Simulation summary

Within r²SCAN+rVV10//rev-vdW-DF2, the reaction Ru(cod)(CO)3(g) + 8 (CH3)2NNH2(g) → Ru(s) + 8 CH3NCH2(g) + 8 HCN(g) + 3 CO(g) + 14 H2(g) (cod: 1,5-cyclooctadiene) (remark: this method missed its lab check, putting depositions too far uphill) is found to have an electronic reaction energy ΔE_r of 20.16 eV, a Gibbs free energy change at 200 °C for gaseous reactants and products each at 1 bar of -0.87 eV, a Gibbs free energy change at 300 °C for gaseous reactants and products each at 1 bar of -4.37 eV and a Gibbs free energy change at 400 °C for gaseous reactants and products each at 1 bar of -7.90 eV. the reaction Co(iPr-dad)2(g) + 2 SiH2Cl2(g) → CoSi2(s) + 2 CH3CH(CH3)NCCHNC(CH3)CH3(g) + 2 H2(g) + 4 HCl(g) (iPr-dad: 1,4-diisopropyl-1,4-diazabutadiene) was studied in rev-vdW-DF2 (remark: this method missed its lab check, putting depositions too far uphill), where its electronic reaction energy ΔE_r equals 5.05 eV, its Gibbs free energy change at 200 °C for gaseous reactants and products each at 1 bar equals 0.93 eV, its Gibbs free energy change at 300 °C for gaseous reactants and products each at 1 bar equals 0.19 eV and its Gibbs free energy change at 400 °C for gaseous reactants and products each at 1 bar equals -0.55 eV. the reaction MoF5(g) + 13/2 SiHCl3(g) → MoSi2(s) + 13/4 SiCl4(g) + 5/4 SiF4(g) + 13/2 HCl(g) was studied in RPBE//rev-vdW-DF2 (remark: this method missed its lab check, putting depositions too far uphill), where its electronic reaction energy ΔE_r equals -1.54 eV, its Gibbs free energy change at 200 °C for gaseous reactants and products each at 1 bar equals -3.11 eV, its Gibbs free energy change at 300 °C for gaseous reactants and products each at 1 bar equals -3.42 eV and its Gibbs free energy change at 400 °C for gaseous reactants and products each at 1 bar equals -3.73 eV. Within RPBE//rev-vdW-DF2, the reaction Ir(CH2CHCHCH2)Cp(g) + 47/2 O3(g) → Ir(s) + 9 CO2(g) + 47/2 O2(g) + 11/2 H2O(g) (remark: this method missed its lab check, putting depositions too far uphill) is found to have an electronic reaction energy ΔE_r of -84.31 eV, a Gibbs free energy change at 200 °C for gaseous reactants and products each at 1 bar of -93.16 eV, a Gibbs free energy change at 300 °C for gaseous reactants and products each at 1 bar of -95.11 eV and a Gibbs free energy change at 400 °C for gaseous reactants and products each at 1 bar of -97.00 eV. Within rev-vdW-DF2, the reaction Rh(acac)3(g) + 57/2 O3(g) → Rh(s) + 9 CO2(g) + 6 CO(g) + 57/2 O2(g) + 21/2 H2O(g) (acac: acetylacetonate) (remark: this method missed its lab check, putting depositions too far uphill) is found to have an electronic reaction energy ΔE_r of -88.89 eV, a Gibbs free energy change at 200 °C for gaseous reactants and products each at 1 bar of -106.45 eV, a Gibbs free energy change at 300 °C for gaseous reactants and products each at 1 bar of -110.08 eV and a Gibbs free energy change at 400 °C for gaseous reactants and products each at 1 bar of -113.64 eV. the reaction Ta(CH3)3Cl2(g) + 2 SiCl4(g) + 13/2 H2(g) → TaSi2(s) + 3 CH4(g) + 10 HCl(g) was studied in rev-vdW-DF2 (remark: this method missed its lab check, putting depositions too far uphill), where its electronic reaction energy ΔE_r equals 3.64 eV, its Gibbs free energy change at 200 °C for gaseous reactants and products each at 1 bar equals 1.56 eV, its Gibbs free energy change at 300 °C for gaseous reactants and products each at 1 bar equals 1.08 eV and its Gibbs free energy change at 400 °C for gaseous reactants and products each at 1 bar equals 0.61 eV. the reaction 2 Ru(acac)3(g) + 21/2 [AlH(CH3)2]2(g) → Ru2Al3(s) + 4 AlH2(acac)(g) + 14 Al(CH3)3(g) + 2 Hacac(g) + 11/2 H2(g) (Hacac: acetylacetone (enol), acac: acetylacetonate) was studied in optB88-vdW//rev-vdW-DF2 (remark: this method missed its lab check, putting depositions too far uphill), where its electronic reaction energy ΔE_r equals -2.09 eV, its Gibbs free energy change at 200 °C for gaseous reactants and products each at 1 bar equals -12.54 eV, its Gibbs free energy change at 300 °C for gaseous reactants and products each at 1 bar equals -14.54 eV and its Gibbs free energy change at 400 °C for gaseous reactants and products each at 1 bar equals -16.54 eV. the reaction Mo((CH3)3CN)2Cl2(g) + 5 HCOOH(g) → Mo(s) + 2 CH3CN(g) + 9 HCHO(g) + 2 HCl(g) + H2O(g) was studied in r²SCAN+rVV10//rev-vdW-DF2 (remark: this method missed its lab check, putting depositions too far uphill), where its electronic reaction energy ΔE_r equals 13.67 eV, its Gibbs free energy change at 200 °C for gaseous reactants and products each at 1 bar equals 6.58 eV, its Gibbs free energy change at 300 °C for gaseous reactants and products each at 1 bar equals 5.34 eV and its Gibbs free energy change at 400 °C for gaseous reactants and products each at 1 bar equals 4.10 eV. Within r²SCAN+rVV10//rev-vdW-DF2, the reaction 5 TaF5(g) + 7/2 H2(g) + 6 NH3(g) → Ta5N6(s) + 25 HF(g) (remark: this method missed its lab check, putting depositions too far uphill) is found to have an electronic reaction energy ΔE_r of 18.97 eV, a Gibbs free energy change at 200 °C for gaseous reactants and products each at 1 bar of 12.75 eV, a Gibbs free energy change at 300 °C for gaseous reactants and products each at 1 bar of 11.51 eV and a Gibbs free energy change at 400 °C for gaseous reactants and products each at 1 bar of 10.25 eV. Within RPBE//rev-vdW-DF2, the reaction 5 Al(C2H5)3(g) + TaBr5(g) → Ta(s) + 5 Al(C2H5)2Br(g) + 5/2 C2H4(g) + 5/2 C2H6(g) (remark: this method missed its lab check, putting depositions too far uphill) is found to have an electronic reaction energy ΔE_r of -2.30 eV, a Gibbs free energy change at 200 °C for gaseous reactants and products each at 1 bar of -4.93 eV, a Gibbs free energy change at 300 °C for gaseous reactants and products each at 1 bar of -5.46 eV and a Gibbs free energy change at 400 °C for gaseous reactants and products each at 1 bar of -5.97 eV. TiI4(g) + 4 SiH3N(CH3)2(g) → TiSi2(s) + 4 CH3NCH2(g) + 2 SiI2(g) + 8 H2(g) was studied in r²SCAN+rVV10//rev-vdW-DF2 (remark: this method missed its lab check, putting depositions too far uphill), where its electronic reaction energy ΔE_r equals 9.64 eV, its Gibbs free energy change at 200 °C for gaseous reactants and products each at 1 bar equals 3.16 eV, its Gibbs free energy change at 300 °C for gaseous reactants and products each at 1 bar equals 2.03 eV and its Gibbs free energy change at 400 °C for gaseous reactants and products each at 1 bar equals 0.88 eV. the reaction Ni(acac)2(g) + 2 SiH3Cl(g) → NiSi2(s) + 2 CH3C(O)CHCCH2(g) + H2(g) + 2 HCl(g) + 2 H2O(g) (acac: acetylacetonate) was studied in rev-vdW-DF2 (remark: this method missed its lab check, putting depositions too far uphill), where its electronic reaction energy ΔE_r equals 3.47 eV, its Gibbs free energy change at 200 °C for gaseous reactants and products each at 1 bar equals 0.32 eV, its Gibbs free energy change at 300 °C for gaseous reactants and products each at 1 bar equals -0.30 eV and its Gibbs free energy change at 400 °C for gaseous reactants and products each at 1 bar equals -0.91 eV. the reaction Ir(C2H4)2Cp(g) → Ir(s) + 23/4 C(s) + 13/4 CH4(g) was studied in optB88-vdW//rev-vdW-DF2 (remark: this method missed its lab check, putting depositions too far uphill), where its electronic reaction energy ΔE_r equals -5.21 eV, its Gibbs free energy change at 200 °C for gaseous reactants and products each at 1 bar equals -6.52 eV, its Gibbs free energy change at 300 °C for gaseous reactants and products each at 1 bar equals -6.77 eV and its Gibbs free energy change at 400 °C for gaseous reactants and products each at 1 bar equals -7.00 eV. Within r²SCAN+rVV10//rev-vdW-DF2, the reaction 6 Pt(CH2CHCH2)2(g) + 5 SiH3N(CH3)2(g) → Pt6Si5(s) + 12 CH3CHCH2(g) + 4 HN(CH3)2(g) + CH3NCH2(g) (remark: this method missed its lab check, putting depositions too far uphill) is found to have an electronic reaction energy ΔE_r of -18.18 eV, a Gibbs free energy change at 200 °C for gaseous reactants and products each at 1 bar of -22.26 eV, a Gibbs free energy change at 300 °C for gaseous reactants and products each at 1 bar of -23.29 eV and a Gibbs free energy change at 400 °C for gaseous reactants and products each at 1 bar of -24.29 eV. the reaction Ir(acac)(CO)2(g) + Al(C2H5)3(g) → IrAl(s) + CH3C(O)CHCCH2(g) + 3 C2H4(g) + 2 CO(g) + H2(g) + H2O(g) (acac: acetylacetonate) was studied in rev-vdW-DF2 (remark: this method missed its lab check, putting depositions too far uphill), where its electronic reaction energy ΔE_r equals 3.84 eV, its Gibbs free energy change at 200 °C for gaseous reactants and products each at 1 bar equals -0.81 eV, its Gibbs free energy change at 300 °C for gaseous reactants and products each at 1 bar equals -1.66 eV and its Gibbs free energy change at 400 °C for gaseous reactants and products each at 1 bar equals -2.50 eV. the reaction Co(iPr-dad)2(g) → Co(s) + 10/3 CH3CHCH2(g) + 4 HCN(g) + 2 CH4(g) (iPr-dad: 1,4-diisopropyl-1,4-diazabutadiene) was studied in RPBE//rev-vdW-DF2 (remark: this method missed its lab check, putting depositions too far uphill), where its electronic reaction energy ΔE_r equals 3.31 eV, its Gibbs free energy change at 200 °C for gaseous reactants and products each at 1 bar equals -4.15 eV, its Gibbs free energy change at 300 °C for gaseous reactants and products each at 1 bar equals -5.54 eV and its Gibbs free energy change at 400 °C for gaseous reactants and products each at 1 bar equals -6.92 eV.